First-principles data

| formula | system | functional | remark | C_Q(¹⁷O) [MHz] | EFG asymmetry parameter η |
|---|---|---|---|---|---|
| reduced-density amorphous InGaZnO4 (ρ = 4.75 g cm⁻³) | O atom (bonded to 2 In and 1 Zn; 2.98 Å from the defect) at an O vacancy holding one H (charge -1; as H on metal; the missing O was bonded to 2 In, 1 Ga and 1 Zn; nearest metals Zn at 2.1 Å, Ga at 2.2 Å, In at 2.6 Å, Ga at 3.2 Å and In at 3.2 Å) | r2SCAN | such values missed their lab check; a learned potential made the glass; it may ionize in a larger cell; metals trap two of the electrons, and in HSE06 such forms are almost never as stable as charge +1; includes a lasting rearrangement of the glass | 5.88 | 0.20 |